DFT results

Formula, Case, Method, Remark, "Long-range migration barrier from the lowest-energy site, charge state +2 [eV]"
an O vacancy in amorphous InGaZnO4 of low density (5.24 g/cm³), 168-atom sample no. 1, r2SCAN, a learned potential made the glass; not checked against measurements; corrected for the glass's own relaxation, 1.33